DFT results

Calculations on HfSnO4 (I41md) with DFT (r2SCAN) yield a static dielectric constant of 17.8.
With r2SCAN+U, we obtain for CoSc2O4 (Fd-3m) (calculated at 600 K) a median free path (heat carriers) of 46 nm, a median speed (heat carriers) of 3.9 km/s and a median lifetime (heat carriers) of 11 ps.